{"formula": "(2×1)-reconstructed Si(100) surface with each dimer atom capped by one F", "case": "C atom (in C2H8NSi; bonded to 3 H and N; one of 2 alike) of reacted SiH3(NMe2) (split into C2H8FNSi (with F from the slab, with no bond to the surface) and H (on Si)), adsorbed at an areal density of 0.85/nm²", "xc": "HSE06 ΔSCF on r²SCAN+rVV10 geometries", "remark": "not checked against measurements; other products may be lower", "core-level C 1s binding-energy shift (relative to C bonded to 3 H and N in gaseous SiH3(NMe2)) [eV]": -0.11}
{"formula": "elementary step CH3CH2O* + * → CH3CHO* + H* on Ni(111)", "xc": "harmonic transition-state theory on rev-vdW-DF2", "remark": "this method missed its lab check on barriers", "log₁₀ of the forward rate constant k_f (s⁻¹) at 200 °C": 5.6, "log₁₀ of the forward rate constant k_f (s⁻¹) at 300 °C": 7.0, "log₁₀ of the forward rate constant k_f (s⁻¹) at 400 °C": 7.9, "log10 k_b (s⁻¹ per site, unit coverages) at 300 °C": 7.8}
{"formula": "initially bare Ag(111), after adsorbing 13.9 O per nm²", "case": "reaction O(g) → O(surface), 0.86 nm² cell", "xc": "RPBE//r²SCAN+rVV10", "remark": "r2SCAN+rVV10 missed its lab check; a rebuilt layer, which a real surface needn't reach", "average reaction energy from zero to this coverage [eV]": -2.89}
{"formula": "O dangling bond with two Hf back bonds close to the interface of amorphous HfO2 on monolayer MoS2", "case": "1.5 Å into the amorphous HfO2 from interface 2, total charge 0, reaction: O-H + H′2 → O-H′ + HH′", "xc": "r²SCAN+rVV10", "remark": "one path at one site in one model; may include a change elsewhere in the stack; only H's modes are counted; not checked against measurements", "zero-point energy of the transition state minus that of the reactant state, with hydrogen [eV]": -0.083, "forward-barrier shift from zero-point motion with deuterium [eV]": -0.058, "zero-point shift of the backward barrier, protium [eV]": -0.089, "zero-point energy correction to the reverse barrier for deuterium [eV]": -0.063, "zero-point energy correction to the reaction energy, with hydrogen [eV]": 0.006, "reaction-energy shift from zero-point motion for ²H [eV]": 0.005}
{"formula": "nitrided SiO2 on the (11-20) face of 4H-SiC", "case": "Si atom (bonded to 1 N at 1.78 Å and 3 C at 1.86 to 1.91 Å; 4.7 Å from the defect's centre; 2.2 Å into the 4H-SiC from the interface) at interstitial H (charge -1; 6.8 Å into the 4H-SiC from the interface) in a stack", "xc": "PBEsol ΔSCF on HSE06 geometries", "remark": "atoms' shifts narrowly missed their lab check; one small model of the interface; the frozen core made Si's shifts 12% too large in test molecules", "Si 2p binding energy minus its average over interior sites of the 4H-SiC without the defect [eV]": -0.01, "Si 2p ΔBE (initial-state part, ref. mean BE inside 4H-SiC without the defect) [eV]": -0.17, "final-state contribution to the Si 2p core-level shift relative to the mean line inside defect-free 4H-SiC [eV]": 0.16}
{"formula": "short-circuited MoSi2/o-HfO2/MoSi2 heterostructure (polar Pca2_1 phase, Si-terminated electrodes, all layers (001)-oriented)", "case": "8 cation planes thick, tetragonal MoSi2 strained to fit the film, abrupt single-domain model, polarization counted from cubic fluorite, polarized from bottom to top, with one O moved from the film's outermost layer into the electrode at the top interface, one per 52 Å², neutral cell", "xc": "r²SCAN+rVV10", "remark": "this method missed its lab check", "total-energy change for uptake of that oxygen atom by the electrode [eV]": 4.77}
{"formula": "β-ZrF4(-111) surface", "case": "ligand transfer F* + HCOOH → HCOO* + HF, which hands HCOO to a top Zr atom (originally bonded to 6 F), A = 1.80 nm² per surface cell", "xc": "ωB97M-V//r²SCAN+rVV10", "remark": "not checked against measurements; the product has a lower form", "reaction energy ΔE = E(separated products) − E(separated reactants) [eV]": 0.60, "desorption energy of the gaseous reaction product [eV]": 0.30}
{"formula": "scandium nitride ScN", "sg": "No. 225", "case": "tensile loading in the [110] direction, uniaxial stress state", "xc": "HSE06 on r²SCAN geometries", "remark": "past the first instability in r2SCAN; on a coarse k-mesh that may miss the band edges", "band gap at the r2SCAN maximum stress [eV]": 0.16}
{"formula": "aqueous-phase scission of the Si-O linkage by H3PO4 with H3O⁺ in the Si(CH3)(OH)2-OSiH3 cluster representing a low-κ organosilicate dielectric", "case": "3 additional explicit water molecules, 1 M preassociated etchant, associative pathway", "xc": "PBE0-D3(BJ)/SMD//B3LYP-D4", "remark": "this method missed its lab check; the change with temperature is unreliable", "log10 k (Eyring, per bond, k in s⁻¹, 80 °C, 1 M preassociated etchant)": -0.7, "log10 k (Eyring, per bond, k in s⁻¹, 160 °C, 1 M preassociated etchant)": -0.4}
{"formula": "clean ZrN(100) surface with an adsorbed Mn_5 cluster", "case": "before reaction with the surface", "xc": "r²SCAN+rVV10", "remark": "this method missed its lab check", "relative energy of the upright or heaped isomer with respect to the flat-lying isomer [eV]": -0.63}
{"formula": "FePt", "sg": "P4/mmm", "case": "cleavage on the (001) plane, L10 structure, cut between atomic planes 1.86 Å apart, with Fe outermost on one side and Pt on the other", "xc": "RPBE on rescaled PBEsol geometries", "remark": "not checked against measurements", "ideal work of separation to form two surfaces relaxed with (1×1) periodicity [J/m²]": 3.88, "unrelaxed cleavage energy (total for both faces) [J/m²]": 3.97, "rigid-block cohesive strength estimated at the separation of maximum traction in PBEsol [GPa]": 27.8}
{"formula": "non-crystalline HfAl2O5", "case": "one H2 molecule, at one cell's bottleneck, in a ring of 3 Al, 2 Hf and 5 O atoms, centred 1.85 Å from the nearest atom of the undisturbed glass, closest contact H to O 1.79 Å", "xc": "r²SCAN+rVV10", "remark": "a learned potential made the glass; for the intact gas, which may also react with the glass", "length of the jump through the saddle point [Å]": 3.9, "maximum net host-atom displacement Δr_max for the jump [Å]": 0.2, "diffusion barrier of that individual hop from its less stable site, with coarser settings [eV]": 1.12, "E_m of that single hop from its lower-energy site (coarser settings) [eV]": 1.25}
{"formula": "polar orthorhombic (Pca21) Hf0.5Zr0.5O2 with La on 12.5% of the cation sites and compensating vacancies on 3.12% of the O sites", "case": "(001)-oriented film at 0% epitaxial strain, biaxial, one Hf14Zr14La4O62 special quasirandom structure, uniform switching through the Pbcm phase, oxygen ions passing through the cation planes", "xc": "r²SCAN+rVV10", "remark": "includes an atom's hop to another site", "mean displacement of the anion sublattice relative to the cation sublattice [Å]": 0.824, "effective anion charge averaged over the switching path [e]": -2.00}
{"formula": "amorphous indium-gallium oxide (2:1 In:Ga)", "case": "O atom (bonded to 1 In and 2 Ga; 2.50 Å from the defect) at an O vacancy with one H 4.1 Å away (charge -1; as H on metal; the missing O was bonded to 1 In and 2 Ga; the metals nearest to the vacant site are In at 1.6 Å, In at 1.6 Å, In at 2.9 Å, In at 3.2 Å and Ga at 3.5 Å)", "xc": "r2SCAN meta-GGA", "remark": "not checked against measurements; a learned potential made the glass; metals trap two of the electrons, and in HSE06 such forms are almost never as stable as charge +1; without the cell's charged background, about 0.2 eV higher per unit of positive charge; with the core hole its sign may differ", "initial-state O 1s core-level binding energy shift relative to the O average in the defect-free film [eV]": 0.10, "defect-induced initial-state shift in the O 1s binding energy of the same atom [eV]": -0.45}
{"formula": "bixbyite In2O3", "sg": "Ia-3", "case": "Si on In's site next to interstitial O, charge -1, C1 symmetry, local vibrational mode: the 6th highest of 6 found about its light atoms", "xc": "r2SCAN meta-GGA", "remark": "further local modes may be missing; may lie within the host's longitudinal optical band", "mode kinetic energy fraction on O at 2.48 Å from the defect's O": 0.40, "mode kinetic energy fraction on the defect O": 0.18, "mode kinetic energy fraction on O at 2.62 Å from the defect's O": 0.06, "mode kinetic energy fraction on the defect Si": 0.03, "fractional contribution to the kinetic energy of the mode from one oxygen atom located 1.66 Å from the defect silicon": 0.02}
{"formula": "W(110)-(2×1)-O (θ = 1/2, 3-fold hollow sites)", "case": "N atom (in C2H6N; bonded to 2 C, and to 2 W of the surface) of the adsorbed product of the step SiMe3(NMe2) → SiMe3* + NMe2*, adsorbed at an areal density of 0.88/nm²", "xc": "r²SCAN on r²SCAN+rVV10 geometries", "remark": "the product may have lower forms", "ground-state q_Bader(N) [e]": -1.22, "Bader charge of N with the core hole (hole charge included) [e]": -1.19, "adsorbate's uptake of Bader electrons in response to core ionisation (overstates the charge transfer)": 0.56}